{"compound": "AgIrS2", "space_group": "P2/c", "method": "DFT-r2SCAN", "electron density of states mass [m_e]": 0.70, "effective density of conduction states at 300 K [per cm³]": 1.5e+19, "distance to the next conduction band [eV]": 0.31, "hole mass [m_e]": 0.50, "hole density of states mass [m_e]": 0.62, "effective density of valence states at 300 K [per cm³]": 1.2e+19}